crystal, space group, case, method, remark, result
Hf2ZnGa3, Cmmm, -, r2SCAN meta-GGA, -, elastic constant (C44) 85.5 GPa; elastic constant (C55) 97.0 GPa; elastic constant (C66) 73.5 GPa
rubidium beryllium oxide (Rb4BeO3), "P-1, #2", -, r2SCAN meta-GGA, -, "electrons per atom (filled shells, Rb 4p) 5.9; band centre from the valence band top (filled shells, Rb 4p) -10.92 eV; electrons per atom (filled shells, O 2p) 5.3; band centre from the valence band top (filled shells, O 2p) -1.12 eV"
intermetallic Mn3PdAl4, "Pmmm, #47", -, r2SCAN meta-GGA, -, mean Bader charge (Mn) -0.50 e; mean Bader charge (Pd) -2.08 e; mean Bader charge (Al) 0.90 e
intermetallic Gd3Co3Ga, "Cmcm, #63", 155Gd Mössbauer spectrum, r2SCAN meta-GGA, -, mean isomer shift against a source in SmPd3 0.14 mm/s
CaCo2SiB, "I4mm, #107", -, r2SCAN meta-GGA, -, colour CIELAB (L*) 69; colour CIELAB (a*) 5; colour CIELAB (b*) 3; colour CIELAB (C*) 6
ScMo2AlC2 MAX phase, -, -, r2SCAN meta-GGA, -, elastic constant (C11) 288 GPa; elastic constant (C12) 174 GPa; elastic constant (C13) 148 GPa; elastic constant (C33) 338 GPa; elastic constant (C44) 145 GPa
BiMgPtO6, P42nm, -, r2SCAN meta-GGA, -, volume 11.8 Å³/atom
yttrium gold silicide (Y4Au3Si), "Pmm2, #25", -, r2SCAN meta-GGA, -, states at Fermi level with spin-orbit coupling 0.57 per eV per atom
potassium beryllium gallium chloride (KBe2GaCl6), "C2/c, #15", -, r2SCAN+rVV10, -, "band centre from the valence band top (filled shells, Cl 3p) -1.63 eV"
intermetallic CaPt6Al12, "R-3m, #166", -, r2SCAN meta-GGA, -, interband ε2 (0.5 eV) 38; interband ε2 (0.75 eV) 22; interband ε2 (1 eV) 20; interband ε2 (1.25 eV) 25; interband ε2 (1.5 eV) 28; interband ε2 (2 eV) 27
intermetallic Co4Pt5, "I4/mmm, #139", -, r2SCAN meta-GGA, -, plasma frequency 5.32 eV; rms Fermi velocity 4.48 ×10⁵ m/s; resistivity times mean free path 9.82 ×10⁻¹⁶ Ω m²; lowest plasma frequency 5.02 eV; highest plasma frequency 5.88 eV; resistivity times mean free path along best axis 7.74 ×10⁻¹⁶ Ω m²
yttrium silicide (Y5Si3), "P63/mcm, #193", -, r2SCAN meta-GGA, -, volume 24.8 Å³/atom
barium vanadium oxide (Ba8V7O22), "C2/m, #12", -, r2SCAN+U, -, magnetisation 0.15 T
intermetallic TiPdAuAl, "F-43m, #216", -, r2SCAN meta-GGA, -, plasma frequency 4.53 eV; rms Fermi velocity 4.77 ×10⁵ m/s; resistivity times mean free path 11.8 ×10⁻¹⁶ Ω m²
Ba2EuTaO6, R-3, -, r2SCAN meta-GGA, -, "electrons per atom (filled shells, Ba 5p) 5.9; band centre from the valence band top (filled shells, Ba 5p) -11.31 eV; electrons per atom (filled shells, Eu 5d) 1.4; band centre from the valence band top (filled shells, Eu 5d) -2.98 eV; electrons per atom (filled shells, Eu 4f) 6.2; band centre from the valence band top (filled shells, Eu 4f) -0.90 eV"
Li3TbBi2S6, C2/m, -, HSE06 hybrid DFT, 4f levels left out, calculated band gap 2.63 eV
LaSc3, Imm2, -, r2SCAN meta-GGA, -, volume 27.7 Å³/atom
Y8SiAs4S3, "R-3m, #166", -, r2SCAN meta-GGA, -, permittivity at 633 nm (ε1) 5.3; permittivity at 633 nm (ε2) 6.5
ScHf4Ti, C2, -, r2SCAN meta-GGA, -, plasma frequency 2.86 eV; rms Fermi velocity 3.27 ×10⁵ m/s; resistivity times mean free path 20.6 ×10⁻¹⁶ Ω m²; lowest plasma frequency 2.46 eV; highest plasma frequency 3.07 eV; resistivity times mean free path along best axis 19.2 ×10⁻¹⁶ Ω m²
BaFe(AsO4)2, "C2, #5", -, r2SCAN+U shifted to the HSE06 gap, -, calculated onset above band gap 0.06 eV; onset of direct absorption at 10 per μm 2.60 eV; direct absorption at 589 nm 0.00 per μm; efficiency of an ideal solar cell 0.5 μm thick by direct absorption 16.2 %
ScNbFe2, P4/mmm, -, r2SCAN meta-GGA, -, net magnetic moment 0.00 μB/atom
gadolinium molybdenum oxide (Gd6MoO12), "R-3, #148", -, r2SCAN meta-GGA, -, "electrons per atom (filled shells, O 2p) 4.8; band centre from the valence band top (filled shells, O 2p) -1.95 eV"
lithium terbium zirconium sulfide (Li3Tb3ZrS8), "R-3m, #166", -, r2SCAN meta-GGA, -, electron density of states mass 0.63 m_e; effective density of conduction states at 300 K 1.3e+19 per cm³; distance to the next conduction band 0.12 eV; hole mass 1.1 m_e; hole density of states mass 3.2 m_e; effective density of valence states at 300 K 1.4e+20 per cm³
cesium strontium vanadium bromide (CsSrVBr6), "P312, #149", -, r2SCAN+U+rVV10, -, hole mass (in the ab plane) 9.5 m_e; hole mass (along c) 13 m_e
calcium silver silicide (CaAg4Si2), "Cmmm, #65", -, r2SCAN meta-GGA, -, absorption of a small sphere in water (400 to 700 nm) 24 μm²/μm³; absorption of a small sphere in water (700 to 1350 nm) 7.5 μm²/μm³
Ta5Tc4Os, P4/mmm, -, r2SCAN meta-GGA, -, volume 15.9 Å³/atom
SrAgIn, Pnma, -, r2SCAN meta-GGA, -, interband ε2 (0.5 eV) 41; interband ε2 (0.75 eV) 40; interband ε2 (1 eV) 39; interband ε2 (1.25 eV) 31; interband ε2 (1.5 eV) 27; interband ε2 (2 eV) 22
intermetallic CaLa2Bi2, "P4/mbm, #127", -, r2SCAN+rVV10, -, bulk modulus 50 GPa
C16H14ClNO4, "P-1, #2", -, HSE06 hybrid DFT, -, calculated least direct gap 2.88 eV; calculated band gap with spin-orbit coupling 2.87 eV
vanadium molybdenum boride (VMoB4), "Immm, #71", -, r2SCAN meta-GGA, -, volume 8.3 Å³/atom
SrSbO2Cl, Cmcm, -, r2SCAN+SOC, -, valence spin splitting 0.00 meV; valence spin splitting coefficient α 0.00 eV Å; conduction spin splitting 0.00 meV; conduction spin splitting coefficient α 0.00 eV Å
intermetallic Sr2Au3Zn4Sn, "P-4m2, #115", -, r2SCAN meta-GGA, -, resistivity times mean free path along worst axis 52.7 ×10⁻¹⁶ Ω m²